First-principles data

- Pd8Ge3Si (Pmm2), at 8 GPa: WC N(E) within ~0.4 eV of EF 0.440 states/eV per atom
- CdHgS2 (Cm): DFT-PBEsol (remark: doubtful: the gap is so narrow that the bands may be inverted) hole effective mass (harmonic mean over directions) 0.110 m_e
- Zn2CdO3 (Imm2, orthorhombic), under biaxial strain of -0.75% in the (100) plane: DFT-PBE E_strain 0.936 meV per atom, average in-plane stress (tensile positive) -1.328 GPa
- ordered Mo0.75W0.25S2 (Imm2, orthorhombic): rev-vdW-DF2 (remark: doubtful: two programs disagree under rev-vdW-DF2) hole effective mass (harmonic mean over directions) 0.756 m_e
- Zn6MgO7 (Cm, monoclinic), under biaxial strain of +0.5% in the (001) plane: RPBE calculated VBM–CBM gap 1.2 eV
- NbTiGe2 (Cmmm, orthorhombic): DFT-PBE volume per atom 17 Å³ per atom
- GeSb2Te4 (I-4m2): PW91 volume per atom 32 Å³ per atom
- Sr2HfSnO6 (P4/mbm): MS2 calculated VBM–CBM gap 3.4 eV
- MnCoPtNi (Pmmm): DFT-r2SCAN net magnetization 1.7 μB/atom
- CoPtFe2 (Pmm2, orthorhombic): PET-OMat-S (machine-learned potential) lowest zone-centre optic mode frequency (negative when imaginary) 70.72 1/cm
- BaNi2P2O8 (R-3), +1.5% biaxial strain in the (10-10) plane: vdW-DF-cx calculated Eg^dir 1.461 eV
- CrV4N5 (I4/m, tetragonal): SevenNet-l3i5 (machine-learned potential) bulk modulus B0 281 GPa